Calculated properties

D019 Mg$_{3}$Cd by r2SCAN meta-GGA → net moment 0.00 μB per atom
rhombohedral CaMgTe$_{2}$ (space group R$\bar{3}$m) by DD-r2SCANH with spin-orbit coupling → calculated band gap 2.67 eV
Rb7PaTa6O21 (space group R3) by r2SCAN meta-GGA → volume 13.8 Å³ per atom
Ca3MgTiN4 (space group Pnna) by r2SCAN meta-GGA → calculated Kane energy of the transition across the least direct gap 0.00 eV